DFT results

| formula | method | remark | 0 K thermochemical threshold energy [eV] |
|---|---|---|---|
| the gas-phase dissociative electron attachment e⁻ + W(CO)2(PH3) → W(CO)(PH3)⁻ + CO | B2GP-PLYP-D3(BJ)//ωB97X-D3(BJ) | not checked against measurements | 1.80 |
| the gas-phase dissociative electron attachment e⁻ + Ta(NtBu)(NEt2) → Ta(NtBu)⁻ + NEt2 | PBE0-D3(BJ)//ωB97X-D3(BJ) | not checked against measurements | 3.15 |
| the gas-phase dissociative electron attachment e⁻ + SbHF2 → SbF2 + H⁻ | CCSD(T)//ωB97X-D3(BJ) | not checked against measurements | 2.00 |
| electron-induced loss of a singly charged chlorine cation from gas-phase YCl₃(PH₃) leaving neutral YCl₂(PH₃) and 2 free electrons | ωB97M-V//ωB97X-D3(BJ) | not checked against measurements | 18.75 |
| the gas-phase dissociative ionization e⁻ + CClBr2I → CClBrI + Br⁺ + 2 e⁻ | PBE0-D3(BJ)//ωB97X-D3(BJ) | - | 13.88 |
| electron-impact fragmentation of CHFI gas into the cation CFI⁺ and the atomic anion H⁻ | PBE0-D3(BJ)//ωB97X-D3(BJ) | not checked against measurements | 12.04 |
| gas-phase dissociative electron attachment e⁻ + SiMeF3 → SiF3⁻ + CH3 | B2GP-PLYP-D3(BJ)//ωB97X-D3(BJ) | not checked against measurements | 1.96 |
| the gas-phase dissociative ionization e⁻ + Nb(SH) → Nb + SH⁺ + 2 e⁻ | CCSD(T)//ωB97X-D3(BJ) | not checked against measurements | 13.91 |